| Crystal | System | Theory | Remark | Attractive interaction energy with a neighbouring Ta vacancy (negative if repulsive) [eV] | Vacancy-mediated migration barrier into an adjacent Ta vacancy [eV] | Vacancy-mechanism activation energy referenced to Ta self-diffusion, ΔEm − Eb with Eb positive for attraction [eV] |
|---|---|---|---|---|---|---|
| Pd atom occupying an Ta site in amorphous Ta4N | arithmetic mean over sites | RPBE on r2SCAN geometries | not checked against measurements; a learned potential made the glass; sites were chosen for an easy hop of the host's atom | 0.02 | 0.89 | -0.02 |